compound, symmetry, case, functional, computed energy band gap [eV]
PO₂, Im-3, -, r2SCAN+D3(BJ), 3.72
Ca₂Al₂Te₅, P-3m1, (0001)-plane biaxial strain: -1.6%, HSE06+D3, 1.19
ordered GeS₀.₅Te₀.₅, R3m, (0001)-plane biaxial strain: +1.5%, PBEsol, 0.27
Tl₂VSCl₅, I4mm, (001)-plane biaxial strain: +3%, HSE06, 2.03